solid Sm(C5H4SiMe3)3 (C5H4SiMe3 has SMILES C[Si](C)(C)c1cc[cH-]c1), molecular solid, Pbca (No. 61), 8 formula units per unit cell by rev-vdW-DF2 → average Sm–C bond length 2.741 Å, shortest non-bonded C...H distance between molecules 2.68 Å, closest approach of hydrogen atoms in different molecules 2.19 Å, closest approach of carbon atoms in different molecules 3.46 Å